Computed values

When cadmium tin sulfide (Cd2SnS3) (Immm) is calculated with DFT-r2SCAN, the crystal density is 5.597 g cm⁻³, the average nearest-neighbor distance is 2.733 angstrom, the a is 3.933 angstrom, the lattice constant b is 5.646 angstrom, the cell length c is 11.75 angstrom and the avg. NN distance at the Cd site (6 neighbors) is 2.766 angstrom.